Simulation summary

| crystal | space group | case | theory | remark | result |
|---|---|---|---|---|---|
| Cd2SSe | P3m1 | ε_biax = +1.5% in the (11-20) plane | PBEsol | - | min. optical phonon freq. at Γ (imag. as negative) 38.59 cm^-1 |
| TiTa | P-6m2 | - | rev-vdW-DF2 | - | V/N 17.8 A^3/atom |
| WReTe4 | P-6m2 | pressure: 0.5 GPa | PBEsol | - | density of electronic states g(E) within roughly 0.2 eV on either side of the Fermi level 0.549 states/eV per atom; spin polarization ratio near the Fermi energy 22.37 %; largest on-site spin moment 0.436 μB |
| CaLa2TiO6 | R-3 | - | HSE06 | - | calculated minimum vertical band gap 4.929 eV |
| CoNi4Si10 | R-3m | -2.25% strain along [0001], no Poisson relaxation | MACE-MPA-0 (machine-learned potential) | - | ΔE vs. the undeformed cell 6.106 meV/atom; uniaxial stress σ (positive in tension) -6.843 GPa |
| Zn2SSe | P-4m2 | +2% biaxial strain in the (001) plane | PBE | - | ε(0) 10.4 |
| rhombohedral Ba2BiTaO6 | - | +2% axial strain in the [0001] direction | PET-OMat-S (machine-learned potential) | - | V/N 16.4 A^3/atom |
| LiIrAl2 | Fm-3m | - | PBE | without LO-TO splitting | highest Γ-point phonon frequency 437 cm^-1 |